Computed values

Compound; System; Functional; Remark; Activation barrier for a jump into an adjacent vacant Ti site [eV]; E_a(vacancy hop) − E_a(Ti self-hop), from barrier difference minus vacancy binding [eV]
Re on Ti's site in amorphous Ti38B25N37; mean over sites; PBEsol on r2SCAN geometries; "not checked against measurements; a learned potential made the glass; the electronic state varies in some hops; sites were chosen for an easy hop of the host's atom"; 2.29; 1.19